Simulation summary

With r2SCAN+rVV10, we obtain for Na₂ZnSiSe₄ (space group Pc) a magnetic moment per atom of 0.0 Bohr magnetons per atom.
Calculations on AgNbMoO₆ (space group Ima2) with DFT-r2SCAN yield a magnetic moment per atom of 0.0 Bohr magnetons per atom.
With DFT-r2SCAN, we obtain for RbPd₂As₂ (space group C2/m) a resistivity ρ at 300 K of 51 μΩ·cm.
Calculations on rhombohedral lanthanum oxide fluoride with DFT-HSE06 yield a computed bandgap energy of 6.0 eV.
With r2SCAN+rVV10, we obtain for Ca3AsBr3 (space group Pm-3m) a ΔEf of -2.0 eV atom⁻¹.
With DFT-r2SCAN, we obtain for Heusler YCu₂In (space group Fm3̄m) a magnetic moment per atom of 0.0 Bohr magnetons per atom.
Calculations on Sc₃Ir (space group Pnma) with DFT-r2SCAN yield a magnetic moment per atom of 0.0 Bohr magnetons per atom.
With r2SCAN, averaged at 300 K, we obtain for ZrPI (space group R-3m) a ⟨mh*⟩ of 0.56 m_e.